Computed values

Si–N bond cleavage by F⁻ in the silicon nitride cluster model Si(OH)3-N(SiH3)2 in aqueous solution (with 3 extra explicit water molecules and 1 M etchant, via an associative route) was studied in r2SCAN-D4/SMD//B3LYP-D4 (remark: this method missed its lab check; ωB97M-V's Si-N barriers are far below those from measured etch rates), where its Δ‡G at 25 °C (greatest increase from the reactants or any preceding local minimum) equals 68.7 kJ/mol and its lg(k/s⁻¹) per bond from Eyring theory at 25 °C and c(etchant) = 1 mol/L equals 0.8.